Simulation summary

HSE06+BSE gives a freestanding sheet of RhPCl₂ (P3m1, #156) (1 layer thick) a lowest direct exciton binding energy of 1.160 eV and a first bright exciton energy E_X of 2.387 eV. DFT-PBEsol predicts that a (0001) thin film of Co₂Si₃ (around 9 Å in thickness) has a unit cell dimension a of 3.806 Å, an average nearest-neighbor distance of 2.289 Å and a height difference Δz between the highest and lowest atoms of 7.874 Å. r²SCAN+D3(BJ)-ATM predicts that the (100) surface of KAg2VO4 (I-42m) (8.7 Å film) has a surface energy per unit area of 0.54 J m-2. r²SCAN+D4+SOC predicts that substitutional Ag on the Zn site (site 3 of 3) in Zn₁₁Sr (I4₁/amd, #141) (1/22 substitution) (remark: doubtful: it includes the strain energy of another functional's geometry) has a substitution energy E_sub of 0.10 eV. DFT-HSE06 gives a neutral Te-site vacancy (site 1 of 3) in MoW₃Se₂Te₆ (P6̄m2, #187) (36-site supercell, all Δμ = 0 relative to the elemental phases) (remark: doubtful: it includes the strain energy of another functional's geometry) a formation energy E_f of 2.65 eV. PBEsol+DMFT gives In₃CuCo (P3m1, #156) a largest paramagnetic-state d-shell local moment at long times of 0.206 μB, a maximum short-time (τ = 0) d-shell moment of 1.394 μB and a m*/m_band of 1.353. MACE-MPA-0 (machine-learned potential) gives a neutral Zr-site vacancy (17-fold site) in Zr₅BSn₃ (P6₃/mcm, #193) (36-site supercell, all Δμ = 0 relative to the elemental phases) a formation energy E_f of 4.15 eV. r²SCAN+D4 predicts that a neutral Cs vacancy (next to 4 Bi and 7 Cs) in Cs5KBi2 (P-6m2) (32-atom cell, from the pure elements) has a formation energy E_f of 0.95 eV. DFT-PBEsol predicts that ScZrInGa (P4mm) has a lowest Γ-point phonon frequency excluding acoustic modes (imaginary reported as negative) of 95.41 cm⁻¹. r²SCAN+rVV10+SOC predicts that substitutional Se on the As site in ZnPdLa₂As₂O₂ (P4̄m2, #115) (1/8 substitution) has a substitution energy E_sub of -1.00 eV. When CsReO4 (orthorhombic H0_4, Pnma) is measured, the density is 4.99 g/cm³. DFT-r2SCAN predicts that alpha-cesium perrhenate (I4₁/amd, #141) has a unit cell dimension a of 5.910 Å, a c-axis lattice parameter of 14.76 Å, a theoretical density of 4.936 g/cm³, an average nearest-neighbor distance of 1.967 Å and a closest atom–atom distance of 1.741 Å. DFT-PBEsol predicts that the Mo₅Nb(010) surface (C2/m, #12) (8.9-Å-thick slab) (remark: doubtful) has a D(E) averaged from about 0.2 eV below to about 0.2 eV above E_F of 0.779 states/eV per atom. DFT (LDA) predicts that the magnesium selenate(100) surface (I4̄, #82) (5.4-Å-thick slab) has an electron affinity of 4.63 eV. GAM gives Ni substituting for Au (next to 10 Ag and 2 Au) in Au3Ag7 (P-1) (1 in 9) a D(E) averaged from about 0.4 eV below to about 0.4 eV above E_F of 0.296 states/eV per atom. SevenNet-0 (machine-learned potential) predicts that SnCaN₂ (R3̄m, #166) has a mean atomic volume of 13.4 Å3/atom. DFT-r2SCAN predicts that substitutional Te on the P site (site 1 of 2) in calcium monophosphide (P6̄2m, #189) (1/18 substitution) has a unit cell dimension a of 7.673 Å, a c-axis lattice parameter of 5.786 Å, a mean dopant–nearest-neighbour distance of 2.746 Å and a per-atom volume change ΔV/V_0 of 2.027 %. DFT-HSE06 predicts that a neutral I-on-Br antisite defect in PdRb₂I₂Br₄ (I4/mmm, #139) (36-site supercell, all Δμ = 0 relative to the elemental phases) (remark: doubtful: it includes the strain energy of another functional's geometry) has a formation energy E_f of 0.42 eV. mBEEF gives the BiSn₂Ga(110) surface (I4̄2d, #122) (6.8-Å-thick slab) (remark: doubtful) an electron work function of 4.48 eV. BEEF-vdW gives Ag₂Au₃Sr (P6/mmm, #191) a D(E) averaged from about 0.4 eV below to about 0.4 eV above E_F of 0.392 states/eV per atom. PET-OMat-S (machine-learned potential) predicts that Cd₂PdMn₃Ti₂ (Fmmm, #69) has a mean atomic volume of 15.7 Å3/atom. DFT-PBEsol gives BGe₅N₈ (Cc, #9) (pair arrangement: intermediate) (remark: doubtful: the moment doesn't fit the electron count, so bands are partly filled on this k-mesh) a theoretical largest spacing between adjacent energy levels near the Fermi level of 2.583 eV and a theoretical energy gap between occupied and unoccupied states of 0.000 eV. DFT-HSE06 predicts that a neutral Y-on-In antisite in YSc2Pd4In (R-3m) (32-atom cell, from the pure elements) (remark: doubtful: it includes the strain energy of another functional's geometry) has a formation energy E_f of 0.34 eV. DFT-HSE06 predicts that a neutral O-site vacancy (next to 2 Fe) in PbFe₂Ba₃O₉ (P3̄m1, #164) (calculated in a cell of 30 atoms) has a D(E) averaged from about 0.4 eV below to about 0.4 eV above E_F of 0.048 states/eV per atom, a DOS spin polarization near E_F of 99.97 %, a total magnetic moment per cell of 18 μB and a largest on-site spin moment of 3.848 μB. BEEF-vdW predicts that the (100) surface of Cd4HgTe5 (I-4m2) (9.2 Å film) has an ionisation energy of 5.43 eV.